Computed values

Calculations on Pt4Si3As (P21) with DFT (PBEsol) yield a calculated band gap of 0.00 eV. Calculations on the Fe3Pt(1 0 0) surface (#223) with r2SCAN meta-GGA yield a surface energy of 2.20 J/m². With r2SCAN meta-GGA, we obtain for Ba2SrWO6 (#12) a density of 6.73 g/cm³, an energy above competing phases of -37 meV/atom and a cohesive energy of 6.07 eV/atom. With optB86b-vdW, we obtain for Na6Nb5SbF36 (#1) a volume of 14.5 Å³ per atom.